- hexagonal WN(0001) grown on palmierite-type Ba₃P₂O₈(0001): r²SCAN+rVV10 shortest distance across 2.95 Å, interface dipole 2.87 eV
- tetragonal Mo₂N(101) grown on monoclinic Ta₂O₅(110): r²SCAN+rVV10 (remark: this method failed a lab check: work of separation) work of separation 2.19 J/m²
- P-4m2 AlInP2(100) [zincblende (110)] on I4/mmm Cs2HgO2(110): r²SCAN+rVV10 with HSE06 band edges valence offset (film less substrate) 0.755 eV, conduction offset (film less substrate) -0.466 eV
- monolayer TiS3 on HfN(100): r²SCAN+rVV10 with HSE06 band edges (remark: the sheet didn't stay whole; this method failed a lab check: a barrier's change between two contacts, against spectra) electron barrier 0.0975 eV, hole barrier 1.02 eV